Computed values

4H-SiC [P6_3mc], (C_Si–Ti_Si) defect complex, 4H polytype, charge -1, spin 1/2, on the quasi-cubic site of Si and the quasi-cubic site of Si, about C1 symmetry, nucleus: Ti with 4 C at 2.05 to 2.10 Å, part of the defect and with the most spin / r²SCAN on HSE06 geometries (remark: transition-metal guests' couplings missed their lab check; the orbital term is left out, and may be large; in a test radical the isotropic part was over 25% off the all-electron value) / axial ⁴⁷Ti hyperfine coupling b (A∥ = a + 2b) -9.28 MHz
rutile TiO2 [P42/mnm], Tc on Ti's site, charge -1, spin 1, about D2h symmetry, nucleus: Ti with 6 O at 1.92 to 1.98 Å, 3.6 Å from the atom with the most spin, mean of 4 alike / HSE06 (remark: hardly checked against measurements for such a metal; the orbital term is left out, and may be large) / axial ⁴⁷Ti hyperfine coupling b (A∥ = a + 2b) 0.09 MHz
monoclinic ZrO2 [P21/c], La on Zr's site next to Ti on Zr's site, charge -2, spin 1/2, about C1 symmetry, nucleus: Ti with 7 O at 1.92 to 2.66 Å, part of the defect and with the most spin / PBEsol on HSE06 geometries (remark: transition-metal guests' couplings missed their lab check; the orbital term is left out, and may be large) / axial ⁴⁷Ti hyperfine coupling b (A∥ = a + 2b) -13.8 MHz
HfO2 [Pca21], Ti on Hf's site next to Y on Hf's site, charge 0, spin 1/2, about C1 symmetry, nucleus: Ti with 7 O at 1.88 to 2.29 Å, part of the defect, 2.15 Å from the atom with the most spin / DD-PBE0 on HSE06 geometries (remark: transition-metal guests' couplings missed their lab check; a lower, rearranged state exists; the electron may be partly the host's own; the orbital term is left out, and may be large) / axial ⁴⁷Ti hyperfine coupling b (A∥ = a + 2b) -0.22 MHz